{"compound": "Cu4Pt", "space_group": "I4/m, no. 87", "method": "r²SCAN", "states at the Fermi level [per eV per atom]": 0.31}
{"compound": "Ru2Y5", "space_group": "C2/c, no. 15", "method": "r²SCAN", "remark": "metallic, and in good metals electrons carry most of the heat", "electronic thermal conductivity by Wiedemann Franz at 300 K [W/(m K)]": 4.2, "bulk over shear modulus": 2.31, "longitudinal sound speed [km/s]": 4.09, "transverse sound speed [km/s]": 2.14, "mean sound speed [km/s]": 2.39, "Debye temperature [K]": 240, "minimum lattice thermal conductivity [W/(m K)]": 0.53}